amorphous SiO₂ surface bearing 4.1 OH groups per nm², reaction O-H* + AlMe2(OiPr) → O-AlMe(OiPr)* + CH4 (AlMe2(OiPr) = isopropoxodimethylaluminium) at a full inhibitor layer of acetic acid (bound by AcOH + OH* → C2H3O2* + H2O; 3.4 per nm²), A = 1.45 nm² per cell by r2SCAN+rVV10 (remark: not checked against measurements; an unconfirmed saddle; one patch of a glass that a learned potential made; the slab has a lower form) => apparent activation energy relative to the separated reactants -0.30 eV, activation barrier relative to the adsorbed state 1.16 eV, inhibitor-induced shift in transition-state energy (inhibited minus uninhibited surface, each at its best site) 0.92 eV
amorphous Si₃N₄, surface groups: 4.3 NH₂/nm² + 4.3 NH/nm², reaction N-H* + HfCp2Me2 → N-Hf(C5H5)2Me* + CH4 (HfCp2Me2 = bis(cyclopentadienyl)dimethylhafnium) at a full inhibitor layer of acetylacetone (enol) (bound by Hacac + NH2* → C5H7O2* + NH3; 3.4 per nm²), less one molecule per cell,, A = 1.16 nm² per cell by HSE06-D3(BJ)//r2SCAN+rVV10 (remark: not checked against measurements; its edge-sharing tetrahedra may be unusually reactive; one patch of a glass that a learned potential made; the slab has a lower form) => apparent activation energy relative to the separated reactants 2.03 eV, activation barrier relative to the adsorbed state 2.83 eV, inhibitor-induced shift in transition-state energy (inhibited minus uninhibited surface, each at its best site) 2.10 eV, final-state energy with products adsorbed, relative to reactants at infinite separation 0.57 eV, overall energy change of reaction from isolated reactants to isolated products -0.41 eV